DFT results

NbPtGe [Pnma] / r2SCAN+SOC / mean density of states in a window of roughly ±0.4 eV centred on EF 0.557 states/eV per atom
YZn2Ga2 [P4/nmm], neutral Ga-on-Zn antisite (4-fold site), 30-atom cell / HSE12 / mean density of states in a window of roughly ±0.4 eV centred on EF 0.184 states/eV per atom
MoFe4Pt [F-43m] / BEEF-vdW (remark: doubtful) / mean density of states in a window of roughly ±0.4 eV centred on EF 0.803 states/eV per atom / degree of spin polarisation around EF -9.11 % / largest atomic spin magnetic moment 1.878 Bohr magnetons
In5N2PAs2 [Cm], tin incorporated on the arsenic sublattice, sublattice concentration 1/6 / GGA-PBEsol / mean density of states in a window of roughly ±0.4 eV centred on EF 0.107 states/eV per atom